Computed values

- [FeF3(OH)(H2O)2]− in water, sextet state, octahedral geometry: B3LYP-D4/C-PCM with 12 explicit outer waters mean bond length from Fe to F 1.956 Å, mean bond length from Fe to hydroxide 1.940 Å, mean bond length from Fe to water 2.141 Å, number of hydrogen bonds donated to the outer waters 5, number of hydrogen bonds accepted from the outer waters 7